orthorhombic PbBr2: theory against experiment

### Cohesive energy
| source | value | notes |
|---|---|---|
| lab | 2.4 eV per atom | - |
| r²SCAN | 2.89 eV/atom | calculated |
| diffusion Monte Carlo, on the r2SCAN+rVV10 structure | 3.07 eV/atom | calculated |
| RPA, on the r2SCAN+rVV10 structure | 2.82 eV/atom | calculated |
| r2SCAN+rVV10 | 3.08 eV/atom | calculated |

### Static dielectric constant
| source | value | notes |
|---|---|---|
| lab | 30 | C23, at 0.5 to 1 MHz |
| r2SCAN and r2SCAN+rVV10 | 31.7 | calculated |
| r2SCAN+rVV10 | 31.7 | calculated |